ZrNbMo (I4mm, No. 107)
functional: MACE-MPA-0 (machine-learned potential)
elastic tensor component C44: 14.07 GPa
Hill-averaged Poisson ratio: 0.409
longitudinal sound speed in the polycrystalline material: 4.796 km/s
transverse sound velocity vt of the polycrystalline aggregate: 1.882 km/s
Debye temperature ΘD from the average sound velocity: 238.6 K

MgZnSSe (P-4m2), +2% biaxial strain in the (001) plane
functional: HSE06+BSE
refractive index at 589 nm including excitonic effects: 2.505

MgCdO2 (R3m)
functional: MACE-MPA-0 (machine-learned potential)
shear modulus (VRH average): 31.37 GPa
Hill-averaged Young's modulus: 84.85 GPa
elastic tensor component C11: 142.3 GPa
elastic tensor component C12: 64.34 GPa
elastic tensor component C13: 65.16 GPa
elastic tensor component C33: 197.7 GPa

GdOF (P4/nmm, No. 129)
functional: DFT-r2SCAN
min. optical phonon freq. at Γ (imag. as negative): 91.61 cm-1

RuAg4 (R-3m, No. 166), in the RuPt4 lattice
functional: DFT-PBEsol
remark: without LO-TO splitting
highest-frequency Γ mode without LO–TO splitting: 249 cm-1

Hf2SnS6 (C2/m)
functional: r2SCAN+D3(BJ)
avg. distance from Hf to its 6 NNs: 2.548 Å

BaGeF4 (P4/mmm, No. 123)
functional: DFT-PBEsol
reciprocal of the direction-averaged inverse hole effective mass: 2.383 m_0

O (Cmcm, No. 63)
functional: rVV10
remark: without LO-TO splitting
highest-frequency Γ mode without LO–TO splitting: 1512 cm-1

CoSnF6 (R-3, No. 148)
functional: MVS
maximum local spin moment: 2.817 Bohr magnetons

WZrTe4 (R3m, No. 160)
functional: rVV10
formation energy per atom: -0.31 eV/atom

CuGePSe (R3m, No. 160)
functional: DFT-r2SCAN
lattice parameter a: 3.847 Å
c-axis length: 19.05 Å
ρ: 5.022 g/cm^3
average nearest-neighbor distance: 2.279 Å

CdCuOS (P4/nmm, No. 129), +1.5% (100) biaxial strain
functional: DFT-r2SCAN
c-axis length: 9.092 Å
ρ: 5.619 g/cm^3
average nearest-neighbor distance: 2.307 Å
shortest Cu–X distance (X in the first shell): 1.922 Å
d_max from Cu to its first coordination shell: 1.952 Å
εzz (z normal to the (100) plane): -0.904 %

RhCu (P4/nmm, No. 129)
functional: DFT (LDA)
cell volume per atom: 12.2 Å^3/atom

FeMn3B2 (Fmm2, No. 42)
functional: DFT-PBEsol
remark: without LO-TO splitting
highest-frequency Γ mode without LO–TO splitting: 630 cm-1

In2Au4PBi (I4/mmm, No. 139)
functional: DFT-r2SCAN
remark: without LO-TO splitting
highest-frequency Γ mode without LO–TO splitting: 223 cm-1

Ti2Cu3Ga (P4/mmm, No. 123)
functional: DFT-HSE06
magnetic moment per atom: 0.30 μ_B/atom

ordered Hf0.5Ti0.5TaGe (P4mm, No. 99)
functional: DFT-r2SCAN
ρ: 11.49 g/cm^3
average nearest-neighbor distance: 2.693 Å
avg. distance from Hf to its 5 NNs: 2.753 Å
avg. distance from Ti to its 5 NNs: 2.753 Å

CdSiN2 (I-42d, No. 122)
functional: DFT-r2SCAN
static dielectric constant κ: 11.0

HfVB4 (Pmmm, No. 47), superlattice, 1/1 stacking
functional: DFT-r2SCAN
avg. distance from Hf to its 12 NNs: 2.433 Å

ScCdInO4 (R3m, No. 160)
functional: DFT-PBEsol
elastic tensor component C13: 97.05 GPa
elastic tensor component C33: 237.0 GPa
elastic tensor component C44: 25.16 GPa
Hill-averaged Poisson ratio: 0.388
longitudinal sound speed in the polycrystalline material: 5.766 km/s
transverse sound velocity vt of the polycrystalline aggregate: 2.465 km/s

CuAu-ordered CuAlSe2 (P-4m2, No. 115)
functional: DFT-r2SCAN
shear modulus (VRH average): 31.85 GPa
Hill-averaged Young's modulus: 83.37 GPa
elastic tensor component C11: 129.2 GPa
elastic tensor component C12: 33.00 GPa
elastic tensor component C13: 57.88 GPa

Al6P2AsSb3 (P3m1), +3% biaxial strain in the (11-20) plane
functional: HISS
theoretical minimum direct band gap: 1.053 eV
energy difference ΔE with respect to the unstrained lattice: 20.91 meV atom⁻¹
mean in-plane stress σ∥ (positive = tensile): 4.355 GPa

Cr3Si (Pm-3n), -2.4% biaxial strain in the (001) plane
functional: PET-OMat-S (machine-learned potential)
energy difference ΔE with respect to the unstrained lattice: 22.41 meV atom⁻¹
mean in-plane stress σ∥ (positive = tensile): -13.71 GPa

Rb2HgBr3Cl (Cm, No. 8)
functional: DFT-HSE06
formation energy per atom: -1.40 eV/atom

SnNbAsO6 (P312, No. 149)
functional: HISS
cell volume per atom: 11.5 Å^3/atom

Al2Se2Te (I41md, No. 109), under 4 GPa pressure
functional: OFR2
cell volume per atom: 24.9 Å^3/atom

Ba2CaB2S6 (C2/m, No. 12)
functional: HISS
electron band mass: 0.74 m_0

Zn2ZrO4 (Pbam)
functional: rigid-ion Morse (force field)
shear modulus (VRH average): 71.89 GPa
Hill-averaged Young's modulus: 190.1 GPa
Hill-averaged Poisson ratio: 0.322
longitudinal sound speed in the polycrystalline material: 6.879 km/s
transverse sound velocity vt of the polycrystalline aggregate: 3.525 km/s
Debye temperature ΘD from the average sound velocity: 517.4 K

HfV2SSe5 (P3m1, No. 156)
functional: DFT-PBEsol
magnetic moment per atom: 0.23 μ_B/atom

ScAu2Sb (P4/mmm, No. 123)
functional: DFT-PBEsol
density of states N(E) averaged over approximately EF ± 0.2 eV: 0.440 states/eV per atom
mean carrier speed at the Fermi energy: 6.136 10⁵ m/s
shear modulus (VRH average): 28.67 GPa
Hill-averaged Young's modulus: 79.40 GPa
elastic tensor component C11: 147.8 GPa
elastic tensor component C12: 99.51 GPa

K2CrOCl5 (Cm, No. 8)
functional: DFT-r2SCAN
remark: doubtful
reciprocal of the direction-averaged inverse hole effective mass: 2.544 m_0

Co2Al2Si (P-3m1), +2% uniaxial strain along [0001], other dimensions held
functional: HISS
density of states N(E) averaged over approximately EF ± 0.2 eV: 0.386 states/eV per atom
energy difference ΔE with respect to the unstrained lattice: 4.436 meV atom⁻¹
axial stress under uniaxial loading (tensile positive): 5.879 GPa